First-principles data

| Formula | Space group | Theory | Result |
|---|---|---|---|
| rubidium cobalt hafnium sulfide RbCoHfS3 | P21/m, monoclinic | r²SCAN | effective hole mass parallel to b 1.9 m_e; hole effective mass along a direction 11° from [101] 10 m_e; hole effective mass along a direction 7° from [10−1] 23 m_e |
| Th2(CN2)N2 | I4/mmm, tetragonal | r²SCAN | m_h* (ab plane) 0.80 m_e; m*_h,∥c 2.0 m_e |
| Tl2SrTe2 | R-3m | r²SCAN+rVV10 | m_h* (ab plane) 0.29 m_e; m*_h,∥c 0.44 m_e |
| thallium calcium uranium selenide Tl2Ca2USe6 | C2/m, monoclinic | r²SCAN+rVV10 | valence-band hole effective mass at an angle of 12° to c 0.77 m_e; m_h* (12° from a*) 2.9 m_e; effective hole mass parallel to b 3.0 m_e |
| bismuth manganese fluoride Bi2MnF12 | P1, triclinic | r²SCAN+U | hole effective mass along a direction 27° from [1−1−1] 9.3 m_e; m_h* along [01−1] 14 m_e |
| Ba(NH3)2Br2 | R-3m | r²SCAN+rVV10 | m_h* (ab plane) 3.2 m_e; m*_h,∥c 0.83 m_e |
| calcium titanium oxide CaTi2O4 | I41/a, tetragonal | r²SCAN+U | m_h* (ab plane) 45 m_e; m*_h,∥c 21 m_e |
| Ag2Te4O11 | P-1, triclinic | r²SCAN | effective mass of holes at 9° to the b-axis 5.5 m_e; hole effective mass along a direction 17° from [101] 11 m_e; m_h* (26° from a*) 20 m_e |
| CaTi(PO4)2 | C2/m, monoclinic | r²SCAN | effective hole mass parallel to b 1.7 m_e; hole effective mass along a direction 20° from [10−1] 3.1 m_e |
| actinium iron plutonium oxide AcFePuO6 | P312, trigonal | r²SCAN+U | m_h* (ab plane) 8.7 m_e |
| BiMnS2Cl | Pnma, orthorhombic | r²SCAN | a-axis hole effective mass 2.7 m_e; m*_h,∥c 3.5 m_e; effective hole mass parallel to b 3.8 m_e |
| C6H11BrN2O | P-1, triclinic | r²SCAN+rVV10 | hole effective mass along a direction 21° from [101] 2.6 m_e; hole effective mass along a direction 10° from [10−1] 4.4 m_e; hole effective mass m_h* at 2° from the b* axis 21 m_e |
| SrZr(AsO4)2 | P-3m1, trigonal | r²SCAN | m_h* (ab plane) 4.2 m_e; m*_h,∥c 8.7 m_e |
| KPbSCl | R3m, rhombohedral | r²SCAN+rVV10 | m_h* (ab plane) 1.7 m_e; m*_h,∥c 3.1 m_e |
| C10H7Br5O2 | Cc, monoclinic | r²SCAN+rVV10 | a-axis hole effective mass 2.0 m_e; effective hole mass parallel to b 28 m_e |
| potassium yttrium plutonium chloride KYPuCl6 | P-31c, trigonal | r²SCAN+rVV10 | m_h* (ab plane) 50 m_e |